Relaxed structures from a DFT study of Ag on Ge's site at the Lomer edge dislocation in Ge (Fd-3m)

They can include metastable forms and reference structures, such as a clean host or a free molecule. Learned potentials proposed many of the starting structures, and made any amorphous part.

The defect in the dipole's cell (AgGe559, charge -1), relaxed in r2SCAN:
560
Lattice="19.962 -20.1924 -2.0262 19.9653 20.1924 1.9898 0 0 16.0607" pbc="T T T"
Ge 20.044 -18.034 -0.018
Ge 18.163 -16.551 -0.019
Ge 22.149 -16.59 -0.021
Ge 20.489 -12.267 -0.02
Ge 24.501 -12.266 -0.024
Ge 16.586 -12.207 -0.016
Ge 12.651 -12.095 -0.014
Ge 14.655 -10.769 -0.014
Ge 18.56 -10.786 -0.017
Ge 22.499 -10.814 -0.023
Ge 26.57 -10.841 -0.026
Ge 8.647 -6.777 -0.008
Ge 12.641 -6.777 -0.012
Ge 16.522 -6.604 -0.014
Ge 20.408 -6.466 -0.021
Ge 24.444 -6.429 -0.025
Ge 28.576 -6.299 -0.028
Ge 32.673 -6.32 -0.03
Ge 10.643 -5.478 -0.01
Ge 6.784 -5.268 -0.007
Ge 14.506 -5.268 -0.012
Ge 18.358 -5.049 -0.018
Ge 22.354 -5.001 -0.023
Ge 34.826 -4.958 -0.032
Ge 26.421 -4.936 -0.027
Ge 30.642 -4.782 -0.028
Ge 9.399 -1.312 -0.01
Ge 11.891 -1.313 -0.009
Ge 5.637 -0.822 -0.004
Ge 15.651 -0.819 -0.014
Ge 1.607 -0.746 -0.002
Ge 19.686 -0.729 -0.018
Ge 27.907 -0.695 -0.029
Ge 37.497 -0.693 -0.036
Ge 23.72 -0.563 -0.036
Ge 33.392 -0.558 -0.032
Ge 25.011 2.136 1.943
Ge 19.683 -19.444 1.99
Ge 22.332 -15.154 1.986
Ge 18.351 -15.132 1.989
Ge 20.39 -13.696 1.987
Ge 24.422 -13.734 1.983
Ge 16.515 -13.579 1.993
Ge 10.639 -9.439 1.995
Ge 14.66 -9.427 1.993
Ge 18.565 -9.388 1.989
Ge 22.505 -9.357 1.983
Ge 26.575 -9.334 1.98
Ge 30.613 -9.334 1.979
Ge 8.629 -8.109 1.999
Ge 12.651 -8.11 1.995
Ge 16.586 -7.978 1.992
Ge 20.495 -7.904 1.984
Ge 24.506 -7.905 1.979
Ge 28.591 -7.821 1.978
Ge 10.646 -4.176 1.998
Ge 6.872 -3.906 2
Ge 14.421 -3.906 1.996
Ge 18.178 -3.628 1.987
Ge 22.19 -3.533 1.961
Ge 26.327 -3.465 1.978
Ge 34.962 -3.495 1.976
Ge 30.66 -3.28 2.009
Ge 8.873 -2.6 1.998
Ge 12.418 -2.601 1.999
Ge 5.194 -2.221 2.003
Ge 16.097 -2.217 1.993
Ge 20.055 -2.134 1.988
Ge 37.155 -2.113 1.972
Ge 24.136 -2.031 1.961
Ge 28.36 -2.007 1.979
Ge 32.993 -1.979 1.977
Ge 8.273 1.972 2.001
Ge 13.011 1.972 1.995
Ge 4.104 2.114 2.005
Ge 17.177 2.12 1.993
Ge 21.192 2.196 1.998
Ge 36.053 2.219 1.973
Ge 28.809 2.556 1.95
Ge 32.372 2.605 1.98
Ge 10.64 3.241 1.998
Ge 6.301 3.497 2.001
Ge 14.979 3.499 1.996
Ge 19.084 3.616 1.996
Ge 23.072 3.682 2.029
Ge 26.756 3.802 1.954
Ge 34.376 3.907 1.98
Ge 30.571 4.15 1.972
Ge 8.62 7.831 1.999
Ge 12.671 7.828 1.997
Ge 16.751 7.922 1.994
Ge 20.755 7.927 1.99
Ge 24.663 7.968 1.982
Ge 28.583 8.082 1.978
Ge 10.647 9.337 1.998
Ge 14.686 9.343 1.996
Ge 18.75 9.376 1.992
Ge 22.694 9.394 1.987
Ge 26.586 9.416 1.983
Ge 30.597 9.413 1.979
Ge 24.738 13.58 1.984
Ge 16.833 13.741 1.993
Ge 20.864 13.698 1.99
Ge 22.902 15.132 1.987
Ge 18.925 15.158 1.99
Ge 20.045 -18.034 3.997
Ge 22.15 -16.589 3.994
Ge 18.166 -16.549 3.997
Ge 20.489 -12.266 3.994
Ge 24.5 -12.266 3.99
Ge 16.587 -12.206 4
Ge 12.651 -12.097 3.999
Ge 14.655 -10.769 3.999
Ge 18.56 -10.786 3.996
Ge 22.499 -10.813 3.99
Ge 26.569 -10.841 3.987
Ge 8.648 -6.778 4.007
Ge 12.639 -6.78 4.005
Ge 16.522 -6.606 3.999
Ge 20.41 -6.462 3.98
Ge 24.439 -6.436 3.986
Ge 28.571 -6.304 3.988
Ge 32.679 -6.33 3.997
Ge 10.644 -5.478 4.005
Ge 6.785 -5.268 4.008
Ge 14.505 -5.27 4.004
Ge 18.358 -5.048 3.995
Ge 22.358 -4.996 3.976
Ge 34.824 -4.958 3.984
Ge 26.412 -4.943 3.982
Ge 30.646 -4.806 3.999
Ge 9.399 -1.312 4.006
Ge 11.891 -1.312 4.006
Ge 5.636 -0.822 4.011
Ge 15.653 -0.819 4.001
Ge 1.605 -0.746 4.013
Ge 19.693 -0.732 3.998
Ge 23.755 -0.673 4.003
Ge 37.493 -0.692 3.979
Ge 27.835 -0.568 3.964
Ge 33.387 -0.554 3.982
Ge 7.864 0.555 4.009
Ge 13.423 0.556 4.002
Ge 3.76 0.694 4.013
Ge 17.528 0.699 3.998
Ge 21.581 0.76 3.988
Ge 35.614 0.822 3.981
Ge 25.611 0.874 3.992
Ge 29.355 1.308 3.981
Ge 31.848 1.31 3.983
Ge 10.643 4.777 4.006
Ge 6.434 4.961 4.008
Ge 14.851 4.961 4.004
Ge 18.91 5.047 4.003
Ge 22.86 5.091 4.018
Ge 26.727 5.213 3.96
Ge 34.469 5.269 3.985
Ge 30.595 5.46 3.977
Ge 8.591 6.311 4.006
Ge 12.694 6.309 4.005
Ge 16.822 6.458 4.004
Ge 20.838 6.522 4.012
Ge 24.734 6.594 3.988
Ge 28.586 6.741 3.978
Ge 32.593 6.763 3.981
Ge 14.69 10.844 4.004
Ge 18.753 10.827 4
Ge 22.696 10.79 3.993
Ge 26.591 10.759 3.989
Ge 24.669 12.208 3.992
Ge 16.755 12.276 4.001
Ge 20.768 12.271 3.997
Ge 12.682 12.359 4.006
Ge 19.108 16.592 3.998
Ge 23.087 16.551 3.995
Ge 21.21 18.037 3.995
Ge 19.682 -19.443 6.004
Ge 22.333 -15.154 6.002
Ge 18.353 -15.13 6.005
Ge 20.392 -13.694 6.002
Ge 24.423 -13.734 5.998
Ge 16.517 -13.578 6.008
Ge 10.635 -9.447 6.015
Ge 14.658 -9.429 6.008
Ge 18.566 -9.384 6
Ge 22.503 -9.359 5.997
Ge 26.572 -9.337 5.996
Ge 30.612 -9.335 5.995
Ge 8.631 -8.109 6.016
Ge 12.648 -8.115 6.013
Ge 16.584 -7.979 6.007
Ge 20.497 -7.9 5.993
Ge 24.504 -7.908 5.995
Ge 28.587 -7.824 5.994
Ge 10.645 -4.176 6.013
Ge 6.871 -3.906 6.015
Ge 14.42 -3.907 6.012
Ge 18.175 -3.633 6.004
Ge 22.163 -3.588 5.999
Ge 26.28 -3.49 5.995
Ge 34.95 -3.493 5.991
Ge 30.614 -3.249 5.992
Ge 8.873 -2.6 6.013
Ge 12.417 -2.602 6.013
Ge 5.193 -2.221 6.018
Ge 16.096 -2.219 6.008
Ge 20.053 -2.147 6.003
Ge 24.079 -2.105 6
Ge 37.149 -2.111 5.987
Ge 28.248 -1.963 5.986
Ge 32.978 -1.971 5.99
Ge 8.273 1.972 6.016
Ge 13.015 1.972 6.01
Ge 4.104 2.114 6.02
Ge 17.186 2.116 6.006
Ge 21.208 2.159 6.001
Ge 25.143 2.213 6.017
Ge 36.057 2.221 5.988
Ge 28.826 2.594 5.99
Ge 32.376 2.598 5.992
Ge 10.642 3.24 6.013
Ge 6.301 3.497 6.016
Ge 14.986 3.496 6.01
Ge 19.102 3.605 6.005
Ge 23.079 3.652 6.007
Ge 26.82 3.897 5.998
Ge 34.378 3.906 5.992
Ge 30.599 4.169 5.993
Ge 8.62 7.831 6.014
Ge 12.671 7.828 6.012
Ge 16.752 7.923 6.012
Ge 20.749 7.94 6.014
Ge 24.669 7.971 5.996
Ge 28.585 8.082 5.988
Ge 10.647 9.337 6.013
Ge 14.686 9.343 6.013
Ge 18.745 9.386 6.014
Ge 22.696 9.395 6.001
Ge 26.59 9.419 5.998
Ge 30.598 9.413 5.991
Ge 24.739 13.58 6
Ge 16.832 13.743 6.009
Ge 20.865 13.699 6.005
Ge 22.903 15.132 6.002
Ge 18.925 15.158 6.006
Ge 20.045 -18.034 8.012
Ge 22.15 -16.589 8.009
Ge 18.166 -16.549 8.012
Ge 20.489 -12.265 8.011
Ge 24.499 -12.265 8.006
Ge 16.59 -12.201 8.014
Ge 12.652 -12.096 8.022
Ge 14.656 -10.768 8.018
Ge 18.565 -10.778 8.011
Ge 22.498 -10.812 8.007
Ge 26.568 -10.843 8.004
Ge 8.647 -6.778 8.024
Ge 12.638 -6.78 8.019
Ge 16.519 -6.607 8.016
Ge 20.398 -6.483 8.008
Ge 24.433 -6.445 8.005
Ge 28.563 -6.306 8.002
Ge 32.664 -6.314 8.001
Ge 10.642 -5.478 8.021
Ge 6.784 -5.268 8.023
Ge 14.503 -5.27 8.019
Ge 18.355 -5.053 8.012
Ge 22.339 -5.028 8.007
Ge 26.406 -4.951 8.003
Ge 34.818 -4.954 7.999
Ge 30.617 -4.778 8.001
Ge 9.399 -1.312 8.021
Ge 11.891 -1.312 8.021
Ge 5.636 -0.823 8.026
Ge 15.655 -0.82 8.015
Ge 1.604 -0.746 8.028
Ge 19.693 -0.741 8.012
Ge 23.74 -0.69 8.007
Ge 37.491 -0.692 7.995
Ge 27.836 -0.562 8.005
Ge 33.384 -0.554 7.998
Ge 7.864 0.555 8.024
Ge 13.424 0.555 8.017
Ge 3.76 0.694 8.028
Ge 17.531 0.697 8.014
Ge 21.577 0.753 8.009
Ge 25.613 0.828 8.009
Ge 35.614 0.823 7.996
Ge 29.358 1.313 8.002
Ge 31.851 1.314 8.002
Ge 10.644 4.777 8.02
Ge 6.434 4.961 8.023
Ge 14.855 4.959 8.017
Ge 18.92 5.036 8.013
Ge 22.885 5.066 8.012
Ge 26.744 5.26 8.007
Ge 34.47 5.268 8
Ge 30.605 5.469 8.003
Ge 8.592 6.31 8.021
Ge 12.696 6.308 8.019
Ge 16.829 6.452 8.016
Ge 20.853 6.504 8.013
Ge 24.733 6.605 8.008
Ge 28.606 6.766 8.007
Ge 32.601 6.77 8.001
Ge 14.691 10.842 8.023
Ge 18.748 10.837 8.017
Ge 22.7 10.789 8.01
Ge 26.594 10.759 8.008
Ge 24.67 12.208 8.008
Ge 16.751 12.281 8.017
Ge 20.77 12.27 8.012
Ge 12.684 12.353 8.026
Ge 19.102 16.593 8.013
Ge 23.085 16.551 8.011
Ge 21.207 18.037 8.01
Ge 19.683 -19.444 10.019
Ge 22.332 -15.154 10.017
Ge 18.352 -15.131 10.021
Ge 20.391 -13.695 10.018
Ge 24.422 -13.734 10.014
Ge 16.517 -13.575 10.021
Ge 10.639 -9.438 10.033
Ge 14.661 -9.426 10.026
Ge 18.566 -9.386 10.025
Ge 22.503 -9.359 10.017
Ge 26.573 -9.338 10.012
Ge 30.612 -9.336 10.007
Ge 8.629 -8.109 10.032
Ge 12.652 -8.11 10.029
Ge 16.586 -7.977 10.025
Ge 20.496 -7.902 10.024
Ge 24.504 -7.909 10.016
Ge 28.588 -7.825 10.01
Ge 10.645 -4.176 10.029
Ge 6.871 -3.906 10.03
Ge 14.42 -3.906 10.026
Ge 18.175 -3.634 10.02
Ge 22.162 -3.59 10.014
Ge 26.28 -3.491 10.011
Ge 34.95 -3.493 10.007
Ge 30.614 -3.25 10.011
Ge 8.873 -2.6 10.029
Ge 12.417 -2.602 10.028
Ge 5.193 -2.22 10.034
Ge 16.096 -2.219 10.023
Ge 20.053 -2.148 10.021
Ge 24.077 -2.108 10.011
Ge 37.149 -2.111 10.002
Ge 28.248 -1.964 10.022
Ge 32.978 -1.971 10.007
Ge 8.273 1.972 10.031
Ge 13.015 1.972 10.024
Ge 4.104 2.114 10.035
Ge 17.186 2.116 10.021
Ge 21.208 2.158 10.019
Ge 25.143 2.212 10.002
Ge 36.057 2.221 10.004
Ge 28.827 2.593 10.015
Ge 32.376 2.598 10.012
Ge 10.642 3.24 10.028
Ge 6.301 3.497 10.031
Ge 14.985 3.496 10.024
Ge 19.102 3.605 10.022
Ge 23.079 3.651 10.017
Ge 26.821 3.896 10.017
Ge 34.378 3.906 10.008
Ge 30.599 4.169 10.013
Ge 8.619 7.83 10.029
Ge 12.671 7.827 10.026
Ge 16.755 7.919 10.022
Ge 20.751 7.937 10.013
Ge 24.67 7.97 10.02
Ge 28.584 8.08 10.026
Ge 10.646 9.334 10.027
Ge 14.69 9.336 10.024
Ge 18.747 9.383 10.017
Ge 22.697 9.394 10.019
Ge 26.591 9.419 10.017
Ge 30.598 9.411 10.019
Ge 24.738 13.58 10.015
Ge 16.827 13.744 10.025
Ge 20.863 13.699 10.02
Ge 22.901 15.133 10.018
Ge 18.922 15.158 10.02
Ge 20.044 -18.034 12.027
Ge 18.164 -16.551 12.027
Ge 22.149 -16.589 12.024
Ge 20.489 -12.266 12.027
Ge 24.5 -12.266 12.022
Ge 16.587 -12.207 12.031
Ge 12.651 -12.095 12.036
Ge 14.656 -10.768 12.033
Ge 18.56 -10.786 12.03
Ge 22.499 -10.813 12.024
Ge 26.569 -10.842 12.021
Ge 8.648 -6.777 12.039
Ge 12.641 -6.776 12.035
Ge 16.522 -6.605 12.033
Ge 20.409 -6.466 12.035
Ge 24.439 -6.438 12.024
Ge 28.571 -6.306 12.016
Ge 32.68 -6.332 12.003
Ge 10.644 -5.478 12.036
Ge 6.784 -5.268 12.038
Ge 14.506 -5.267 12.035
Ge 18.358 -5.048 12.03
Ge 22.356 -5.002 12.036
Ge 34.825 -4.959 12.012
Ge 26.412 -4.945 12.024
Ge 30.646 -4.807 12.003
Ge 9.399 -1.311 12.036
Ge 11.891 -1.312 12.036
Ge 5.636 -0.822 12.041
Ge 15.653 -0.819 12.03
Ge 1.605 -0.746 12.043
Ge 19.693 -0.733 12.026
Ge 23.751 -0.679 12.008
Ge 37.493 -0.692 12.01
Ge 27.838 -0.571 12.046
Ge 33.388 -0.553 12.014
Ge 7.864 0.555 12.039
Ge 13.423 0.556 12.032
Ge 3.76 0.694 12.043
Ge 17.528 0.699 12.029
Ge 21.58 0.759 12.031
Ge 35.614 0.822 12.011
Ge 25.611 0.866 12.025
Ge 29.357 1.306 12.024
Ge 31.849 1.311 12.021
Ge 10.642 4.777 12.035
Ge 6.433 4.961 12.039
Ge 14.851 4.96 12.031
Ge 18.91 5.045 12.024
Ge 22.864 5.086 12.007
Ge 34.471 5.271 12.013
Ge 30.597 5.459 12.028
Ge 8.591 6.31 12.037
Ge 12.693 6.308 12.033
Ge 16.822 6.456 12.029
Ge 20.839 6.517 12.016
Ge 24.736 6.593 12.029
Ge 28.586 6.738 12.037
Ge 32.594 6.763 12.02
Ge 14.692 10.839 12.028
Ge 18.753 10.827 12.029
Ge 22.696 10.79 12.025
Ge 26.592 10.759 12.025
Ge 24.669 12.209 12.023
Ge 16.754 12.275 12.03
Ge 20.768 12.271 12.026
Ge 12.685 12.352 12.027
Ge 19.103 16.593 12.029
Ge 23.085 16.551 12.026
Ge 21.207 18.037 12.025
Ge 26.725 5.207 12.058
Ge 19.685 -19.444 14.035
Ge 22.332 -15.155 14.032
Ge 18.351 -15.132 14.035
Ge 20.39 -13.697 14.033
Ge 24.422 -13.735 14.029
Ge 16.513 -13.581 14.038
Ge 10.639 -9.438 14.044
Ge 14.66 -9.426 14.04
Ge 18.565 -9.387 14.037
Ge 22.505 -9.358 14.032
Ge 26.575 -9.335 14.028
Ge 30.613 -9.335 14.024
Ge 8.628 -8.11 14.046
Ge 12.651 -8.11 14.042
Ge 16.586 -7.978 14.039
Ge 20.495 -7.904 14.036
Ge 24.506 -7.906 14.032
Ge 28.591 -7.821 14.026
Ge 10.646 -4.175 14.044
Ge 6.872 -3.905 14.046
Ge 14.422 -3.904 14.042
Ge 18.179 -3.629 14.037
Ge 22.186 -3.541 14.048
Ge 26.327 -3.469 14.026
Ge 34.962 -3.496 14.02
Ge 30.661 -3.283 13.993
Ge 8.874 -2.601 14.043
Ge 12.418 -2.601 14.043
Ge 5.194 -2.22 14.049
Ge 16.098 -2.215 14.039
Ge 20.056 -2.135 14.037
Ge 37.156 -2.113 14.017
Ge 24.13 -2.043 14.046
Ge 28.362 -2.011 14.029
Ge 32.995 -1.979 14.018
Ge 8.272 1.972 14.047
Ge 13.01 1.972 14.04
Ge 17.174 2.12 14.035
Ge 21.187 2.194 14.022
Ge 36.054 2.22 14.02
Ge 32.375 2.606 14.025
Ge 10.639 3.241 14.043
Ge 6.3 3.497 14.046
Ge 14.978 3.499 14.039
Ge 19.082 3.616 14.032
Ge 23.07 3.677 14
Ge 34.378 3.908 14.018
Ge 30.574 4.151 14.034
Ge 8.62 7.83 14.044
Ge 12.671 7.828 14.041
Ge 16.751 7.921 14.038
Ge 20.755 7.926 14.034
Ge 24.663 7.968 14.035
Ge 28.584 8.082 14.034
Ge 10.647 9.336 14.042
Ge 14.686 9.342 14.039
Ge 18.75 9.376 14.037
Ge 22.694 9.393 14.032
Ge 26.586 9.416 14.031
Ge 30.597 9.413 14.029
Ge 24.738 13.58 14.03
Ge 16.833 13.74 14.038
Ge 20.864 13.698 14.035
Ge 22.902 15.132 14.033
Ge 18.924 15.157 14.035
Ge 4.103 2.114 14.05
Ge 25.011 2.128 14.072
Ge 28.813 2.555 14.055
Ge 26.758 3.796 14.067
Ge 13.421 0.557 16.047
Ge 17.523 0.706 16.044
Ge 21.548 0.805 16.04
Ag 25.852 0.755 16.041
Ge 35.617 0.817 16.026
Ge 29.382 1.223 16.033
Ge 31.871 1.315 16.032
Ge 14.851 4.961 16.048
Ge 18.91 5.044 16.044
Ge 22.875 5.054 16.043
Ge 26.722 5.216 16.039
Ge 34.468 5.265 16.03
Ge 30.597 5.463 16.033
Ge 12.694 6.309 16.049
Ge 16.822 6.457 16.047
Ge 20.852 6.5 16.043
Ge 24.726 6.59 16.038
Ge 28.585 6.739 16.036
Ge 32.595 6.763 16.031
Ge 14.69 10.844 16.047
Ge 18.753 10.826 16.045
Ge 22.695 10.789 16.04
Ge 26.591 10.759 16.037
Ge 24.668 12.208 16.038
Ge 16.755 12.275 16.046
Ge 20.768 12.27 16.042
Ge 12.682 12.359 16.048
Ge 19.108 16.592 16.044
Ge 23.087 16.551 16.041
Ge 21.21 18.037 16.041
Ge 7.865 0.555 16.054
Ge 3.761 0.694 16.058
Ge 10.642 4.777 16.05
Ge 6.434 4.96 16.054
Ge 8.591 6.311 16.052
